Computed values

- ZnS [P63/mmc]: DFT (r2SCAN) (remark: doubtful: it includes the strain energy of another functional's geometry) energy relative to the P63mc (form 1) phase 320.8 meV/atom
- 6H-SiC [P63mc], started as P63mc (form 2): DFT-LDA (remark: doubtful: it includes the strain energy of another functional's geometry) energy relative to the P63mc (form 1) phase 0.18 meV/atom